DFT results

MnNiAl2 in P4/mmm, (110) surface, 7.8 Å film
functional: PBE
remark: doubtful: it includes the strain energy of another functional's geometry
surface energy σ: 1.71 J/m²